DFT results

a-InGaZnO₄ model prepared by cooling at 3 K/ps, Ga atom (with a share of the trapped electrons; neighbours O at 1.86, 1.98 and 2.09 Å; nearest metal Zn at 2.53 Å; 1.61 Å from the defect) at an O vacancy (charge 0; the missing O was bonded to 2 Ga and 1 Zn; nearest metals Zn at 1.4 Å, Ga at 1.6 Å, Ga at 2.6 Å, Ga at 3.2 Å and Zn at 3.5 Å)
functional: LAK ΔSCF on r²SCAN geometries
remark: not checked against measurements; a learned potential made the glass
ΔEB(Ga 2p) with respect to the pristine-film Ga average: -0.49 eV

amorphous In-Ga-Zn-O (In:Ga:Zn = 1:3:2), Ga atom (neighbours O at 1.83, 1.85, 1.97 and 2.23 Å; H at 1.56 Å; nearest metal Zn at 3.02 Å; 1.56 Å from the defect) at an O vacancy holding two H (charge 0; as two H on metals; the missing O was bonded to 2 Ga and 1 Zn; nearest metals Ga at 1.9 Å, Ga at 2.0 Å, Zn at 2.2 Å, Ga at 3.1 Å and Ga at 3.2 Å)
functional: HSE06 ΔSCF on r²SCAN geometries
remark: not checked against measurements; a learned potential made the glass
ΔEB(Ga 2p) with respect to the pristine-film Ga average: -0.42 eV

a-Ga₂O₃, Ga atom (neighbours O at 1.86, 1.86, 1.87 and 1.90 Å; nearest metal Ga at 2.85 Å), defect-free, quenched sample 3
functional: r²SCAN ΔSCF
remark: not checked against measurements; a learned potential made the glass
ΔEB(Ga 2p) with respect to the pristine-film Ga average: 0.22 eV

amorphous In-Ga-Zn oxide (In:Ga:Zn = 1:2:1), Ga atom (with a share of the trapped electrons; neighbours O at 1.84, 1.92 and 1.94 Å; nearest metal Ga at 2.47 Å; 1.61 Å from the defect) at an O vacancy (charge 0; the missing O was bonded to 3 Ga; nearest metals Ga at 1.6 Å, Ga at 1.6 Å, Ga at 2.4 Å, Ga at 3.2 Å and Zn at 3.4 Å)
functional: r²SCAN ΔSCF
remark: not checked against measurements; a learned potential made the glass
ΔEB(Ga 2p) with respect to the pristine-film Ga average: -0.35 eV

wurtzite GaN, phosphorus–hydrogen defect pair (P_N–Hᵢ), charge +1, atom: Ga with 2 N at 1.85 Å, 1 H at 1.90 Å and 1 P at 2.18 Å, 1.9 Å from the defect
functional: HSE06 ΔSCF on r²SCAN geometries
remark: such values missed their lab check, which had only other elements
Ga 2p core-level shift relative to the perfect crystal: 1.19 eV

amorphous In-Ga-Zn-O (In:Ga:Zn = 2:1:1), Ga atom (neighbours O at 1.85, 1.87, 1.89 and 2.08 Å; H at 1.76 Å; nearest metal In at 3.12 Å; 1.76 Å from the defect) at interstitial H (charge -1; as H on metal; nearest metals Ga at 1.8 Å, In at 2.1 Å, Zn at 2.6 Å, Zn at 2.7 Å and In at 3.0 Å)
functional: r²SCAN ΔSCF
remark: not checked against measurements; a learned potential made the glass; usually not the lowest form at this charge; without the cell's charged background, about 0.2 eV higher per unit of positive charge
ΔEB(Ga 2p) with respect to the pristine-film Ga average: -0.23 eV

cubic GaAs, vacancy–hydrogen defect pair (V_As–Hᵢ), charge +2, atom: Ga with 1 H at 1.61 Å and 3 As at 2.46 Å, 1.6 Å from the defect
functional: PBEsol ΔSCF on r²SCAN geometries
remark: such values missed their lab check, which had only other elements; one k-point can split like atoms by about 0.3 eV
Ga 2p core-level shift relative to the perfect crystal: 0.30 eV

CuAu-I ordered In₀.₅Ga₀.₅As in #115, arsenic interstitial, In and Ga in alternate (001) planes (the real alloy is mostly random), charge +1, atom: Ga with 3 As at 2.33 to 2.39 Å, part of the defect
functional: HSE06 ΔSCF on r²SCAN geometries
remark: such values missed their lab check, which had only other elements; one k-point can split like atoms by about 0.3 eV
Ga 2p core-level shift relative to the perfect crystal: 0.47 eV

amorphous In-Ga-Zn-O (In:Ga:Zn = 5:1:6), Ga atom (neighbours O at 1.81, 1.85, 1.93, 1.95 and 2.09 Å; nearest metal In at 3.02 Å), defect-free, quenched sample 4
functional: r²SCAN ΔSCF
remark: not checked against measurements; a learned potential made the glass
ΔEB(Ga 2p) with respect to the pristine-film Ga average: -0.20 eV

non-crystalline In-Ga oxide of metal composition In:Ga = 3:1, Ga atom (with a share of the trapped electrons; neighbours O at 1.94 and 1.94 Å; H at 1.76 Å; nearest metal In at 2.77 Å; 1.76 Å from the defect) at an O vacancy holding one H (charge -1; as H on metal; the missing O was bonded to 3 In and 1 Ga; nearest metals In at 2.1 Å, Ga at 2.2 Å, In at 2.5 Å, In at 2.7 Å and In at 3.7 Å)
functional: r²SCAN ΔSCF
remark: not checked against measurements; a learned potential made the glass; it may ionize in a larger cell; metals trap two of the electrons, and in HSE06 such forms are almost never as stable as charge +1; without the cell's charged background, about 0.2 eV higher per unit of positive charge
ΔEB(Ga 2p) with respect to the pristine-film Ga average: -0.59 eV

coherent epitaxial film of Al₀.₂₅Ga₀.₇₅N on the (0001) surface of GaN, Ga atom (bonded to 3 N at 1.93 to 1.94 Å; 2.0 Å from the defect's centre; 1.6 Å into the GaN from the interface at the N face (000-1) of GaN) at an N vacancy (charge +1; 0.9 Å into the GaN from the interface at the N face (000-1) of GaN) in a stack
functional: r²SCAN ΔSCF on HSE06 geometries
remark: atoms' shifts narrowly missed their lab check; one small model of the interface; the alloy is an ordered stand-in
Ga 2p core-level shift relative to the mean binding energy inside defect-free GaN: 0.47 eV

non-crystalline In-Ga oxide of metal composition In:Ga = 1:1, Ga atom (neighbours O at 1.86, 1.86, 1.90, 1.91 and 2.13 Å; nearest metal In at 2.99 Å; 3.01 Å from the defect) at an O vacancy (charge +2; the missing O was bonded to 1 In and 2 Ga; nearest metals Ga at 1.7 Å, Ga at 1.8 Å, In at 2.1 Å, Ga at 3.0 Å and Ga at 3.2 Å)
functional: LAK ΔSCF on r²SCAN geometries
remark: not checked against measurements; a learned potential made the glass; without the cell's charged background, about 0.2 eV higher per unit of positive charge
ΔEB(Ga 2p) with respect to the pristine-film Ga average: -0.70 eV